| Formula | Space group | System | Theory | Remark | Result |
|---|---|---|---|---|---|
| tetragonal LaFeGa$_{5}$Ge | P4mm | - | r2SCAN | - | density 6.85 g/cm³; energy above competing phases 52 meV/atom; cohesive energy 3.67 eV/atom; states at Fermi level 0.36 per eV per atom |
| hexagonal WReB$_{4}$ | P-6m2 | - | r2SCAN | - | calculated band gap 0.0 eV |
| monoclinic GaMoSbSe$_{5}$ | C2 | - | r2SCAN+rVV10 | - | net magnetic moment 0.0 μB/atom |
| monoclinic Ag$_{3}$Sn$_{6}$As | P2$_{1}$/m | - | r2SCAN | - | formation energy 0.0 eV/atom |
| monoclinic ZnGaTe$_{2}$I | Cm | - | r2SCAN+rVV10 | - | net magnetic moment 0.0 μB/atom |
| monoclinic SbSiSe$_{4}$ | C2/m | - | r2SCAN+rVV10 | - | formation energy -0.3 eV/atom |
| tetragonal Au$_{2}$GeMoO$_{6}$ | P-4 | - | r2SCAN | - | formation energy -1.3 eV/atom |
| orthorhombic Mg$_{3}$TiO$_{5}$ | Pbam | - | r2SCAN | - | formation energy -3.0 eV/atom |
| orthorhombic Sc$_{2}$MoN$_{4}$ | Pnma | - | r2SCAN | - | calculated band gap 2.1 eV |
| hexagonal ZrOsSi | P-62m | (11-22) slab | r2SCAN | - | surface energy 2.5 J/m2 |
| orthorhombic YMnScS$_{4}$ | Imma | - | r2SCAN | - | largest atomic moment 4.25 μB; magnetisation 0.00 T; lead of parallel spins over the best other order -6 meV per magnetic atom |
| BiRuF7 | P-1 | - | r2SCAN+rVV10 | - | volume 14 Å³/atom |
| Cu5MnSe5 | I-4m2 | - | r2SCAN+rVV10 | - | density 6.27 g/cm³; cohesive energy 3.69 eV/atom; states at Fermi level 0.536 per eV per atom |
| Cu2CdO4 | Fd-3m | - | r2SCAN+U | - | largest atomic moment 0.99 μB; magnetisation 0.59 T; lead of parallel spins over the best other order 13 meV per magnetic atom |
| Hg3Cd4Te6I2 | P3m1 | (10-10) surface | r2SCAN+rVV10 | may be polar | surface energy 0.3 J/m2 |
| orthorhombic Sr$_{4}$Co$_{3}$RuO$_{12}$ | Pnnm | - | r2SCAN+U | the magnetic order is undecided | largest atomic moment 2.72 μB; magnetisation 0.64 T; size of the spin polarisation at Fermi level 100 %; lead of parallel spins over the best other order 0.0 meV per magnetic atom |